Computed values

| crystal | symmetry | case | theory | remark | result |
|---|---|---|---|---|---|
| SnGe8C | R3m | (11-20) surface, 7.9 Å film | PBEsol | - | calculated Eg 0.00 eV |
| In4Al2N3P3 | Cm, monoclinic | - | r2SCAN+SOC | - | DOS within ~0.4 eV of EF 0.088 states/eV per atom |
| Ca2MgNi4Sb3 | P-4m2 | neutral Sb vacancy (5-fold site), 30-atom cell | r2SCAN | - | DOS within ~0.4 eV of EF 0.660 states/eV per atom |
| dicalcium plumbide (Ca2Pb) | Pnma, orthorhombic | neutral Cu(i) defect, 24-atom simulation cell, Pb-rich chemical potentials | BEEF-vdW | doubtful: it includes the strain energy of another functional's geometry | defect formation enthalpy ΔHf 1.16 eV |
| RuRhCo | I4mm, tetragonal | - | PBEsol | - | c12 91.17 GPa; c13 216.5 GPa; c33 439.2 GPa; c44 217.2 GPa; largest atomic spin magnetic moment 0.851 μ_B; νH 0.249 |
| NiAs-type aluminum monophosphide | - | Fe(Al) defect, substitution level 1/18 | PBEsol+DMFT | - | largest local d moment surviving at long times in the paramagnet 1.472 μ_B; maximum short-time (τ = 0) d-shell moment 2.033 μ_B |
| NiAu4Zn3 | P4/mmm | (110) surface, 4.4 Å film | PBEsol | - | WF 4.80 eV |
| Zr6MoRh | I4/mmm, tetragonal | (100) face, 11.6 Å thick film | HISS | - | DOS within ~0.2 eV of EF 0.849 states/eV per atom |
| HfZrSnS6 | - | Ti substituting for Sn in a sheet, 1 in 4 | HSEsol | - | valence band maximum below the vacuum level 7.12 eV |
| Co3Al4 | R3m, rhombohedral | - | SevenNet-l3i5 (machine-learned potential) | - | softest optical mode frequency at q = 0 (negative if unstable) 58.63 cm⁻¹ |
| Hg2Zn2OF6 | Fd-3m, cubic | neutral V(Zn) defect, supercell size: 44 atoms, reference: pure elements | r2SCAN+rVV10 | - | defect formation enthalpy ΔHf 7.90 eV |
| ordered Zr0.5Ti0.5Zn2 | F-43m, cubic | neutral Ti(Zr) defect, calculated in a cell of 24 atoms | PBEsol+DMFT | - | largest local d moment surviving at long times in the paramagnet 1.026 μ_B; maximum short-time (τ = 0) d-shell moment 1.939 μ_B |
| AuAg5 | P4/mmm | (110) surface, 8.2 Å film | r2SCAN | - | mean nearest-neighbour (NN) spacing 2.859 Å; film thickness (nucleus to nucleus) 6.106 Å; shortest interatomic distance d_min 2.845 Å |
| lizardite (Mg3H4Si2O9) | P31m, trigonal | - | r2SCAN+D3(BJ) | - | calculated lowest direct band-gap energy E_dir 5.110 eV |
| In2GaAs2Sb | I-4m2, tetragonal | (100) face, 8.6 Å thick film | HSEsol | - | electron affinity (EA) 3.88 eV |
| Mg2AgPd3Al4 | P1 | - | MACE-MPA-0 (machine-learned potential) | - | Debye characteristic temperature from elastic data 286.7 K |